First-principles data

compound & space group & functional & formation energy [eV/atom] & experiment \\
\hline
triclinic Ca16AuTi15O46(O2) & P1, no. 1 & r²SCANh & -3.3 & - \\
triclinic Co2TiSi4O12 & P-1, no. 2 & r²SCAN+U+rVV10 & -2.7 & - \\
monoclinic Cs4MgCd5Te2S6 & P21, no. 4 & r²SCAN+rVV10 & -1.1 & - \\
triclinic K12Ti11RuS30 & P1, no. 1 & r²SCANh & -1.5 & - \\
rhombohedral Sr2Sc2O5 & R-3m, no. 166 & r²SCAN+rVV10 & -3.3 & - \\
tetragonal Sc4ZnSb5 & I4/m, no. 87 & r²SCAN+rVV10 & -0.8 & - \\
monoclinic Ni7Ga2O10 & Cm, no. 8 & r²SCAN+U & -1.5 & - \\
rhombohedral BiSe & R3m, no. 160 & DFT (LDA) & -0.3 & BiSe (P-3m1): formation enthalpy -46.1 kJ/mol (298.15 K) \\